Within r²SCAN, the Mg-H pair (Mg_B–H_i) in c-BN (q = -2, point group Cs) is found to have a bond length r(H–B) in the defect centre of 1.159 Å and a net spin magnetic moment of 0 Bohr magnetons.